Formula; Symmetry; System; Method; Shortest interatomic distance to Ga in the bulk crystal [Å]; q_Löwdin(Ga), bulk [e]
Au; Fm-3m; Ga on Au's site at the 1/2⟨110⟩ 60° dislocation, Burgers vector 1/2⟨110⟩, line along ⟨110⟩, glide plane (111), one defect per 8.7 Å of line; PBEsol; 2.86; -1.08